{"formula": "α-quartz GeO2", "sg": "P3121", "case": "-1.5% biaxial strain in the (0001) plane", "xc": "DFT-HSE06", "calculated Eg^dir [eV]": 5.587, "strain-induced change in total energy [meV atom⁻¹]": 1.479, "half-trace of the in-plane stress tensor (compression negative) [GPa]": -1.119, "measured": "unstrained GeO2 (hexagonal, quartz type, P3121): band gap 6.6 eV"}
{"formula": "Al2SiS", "sg": "I-42d", "case": "+2% uniaxial strain along [100]", "xc": "PBE0", "calculated Eg^dir [eV]": 2.763}
{"formula": "BaHInSi", "sg": "P3m1", "case": "fixed BaInGeH cell", "xc": "DFT-PBEsol", "calculated Eg^dir [eV]": 0.531}
{"formula": "CdSSeSn", "sg": "P-6m2", "xc": "DFT-HSE06", "calculated Eg^dir [eV]": 0.519}
{"formula": "half-Heusler GeIrNb", "sg": "F-43m", "xc": "evGW0@PBEsol", "calculated Eg^dir [eV]": 1.830}
{"formula": "CdMgSe2", "sg": "P-4m2", "xc": "vdW-DF-C09", "calculated Eg^dir [eV]": 1.466}
{"formula": "KNa2P", "sg": "Pmmn", "case": "+1.5% biaxial strain in (001), no Poisson relaxation", "xc": "AK13", "calculated Eg^dir [eV]": 3.130}
{"formula": "zinc sulphide", "sg": "P6_3mc", "case": "(0001) plane strained biaxially by +3%", "xc": "DFT-HSE06", "calculated Eg^dir [eV]": 3.020, "measured": "unstrained ZnS (cubic, F-43m): band gap 3.68 eV (298 K)"}